Computed values

Ge1 Si7 (space group Amm2, No. 38)
functional: GFN1-xTB (tight binding)
remark: doubtful: the gap is so narrow that the bands may be inverted
CBM effective mass: 0.29 m₀

Ga2 In1 O6 Y1 (space group Cm, No. 8)
functional: DFT-PBE
CBM effective mass: 0.27 m₀

Ca1 O2 Sn1 (space group P4mm, No. 99)
functional: PBE+D3(BJ)
CBM effective mass: 0.40 m₀

InGaAlP3 (space group C222)
functional: PW91
CBM effective mass: 0.20 m₀

ZnBi2SnO6 (space group Cm)
functional: r2SCAN+rVV10
CBM effective mass: 0.57 m₀

LiCuS (space group P63/mmc)
functional: DFT-PBEsol
CBM effective mass: 0.15 m₀

Ge1 O4 Ti1 (space group Cmmm, No. 65), on the lattice of GeSiO4
functional: PW91
CBM effective mass: 0.70 m₀

Li2 O6 Sb1 V1 (space group R-3, No. 148)
functional: DFT-PBE
CBM effective mass: 1.20 m₀

Ge1 Hf2 O8 Si1 (space group I-4m2, No. 119)
functional: DFT-r2SCAN
CBM effective mass: 0.58 m₀

MgSnO2 (space group Imma), -2.4% uniaxial strain along [010]
functional: LAK
CBM effective mass: 0.98 m₀

Si5 Sn3 (space group Pm, No. 6)
functional: DFT-r2SCAN
remark: doubtful: the gap is so narrow that the bands may be inverted
CBM effective mass: 0.15 m₀

Cd1 Mg1 O6 Sn2 (space group R3, No. 146), at 2.5 GPa
functional: DFT (LDA)
CBM effective mass: 0.22 m₀

Ge1 Hf1 O4 (space group Cmmm, No. 65)
functional: DFT (LDA)
CBM effective mass: 0.34 m₀

Ga1 In1 O3 (space group R-3, No. 148), -2.4% biaxial strain in the (0001) plane
functional: DFT-PBEsol
CBM effective mass: 0.20 m₀

Ge2 N2 O1 (space group Cmc21, No. 36), -0.5% biaxial strain in the (001) plane
functional: DFT-PBEsol
CBM effective mass: 0.32 m₀

SnSiO4 (space group C2), +3% biaxial strain in the (100) plane
functional: DFT-PBE
CBM effective mass: 0.62 m₀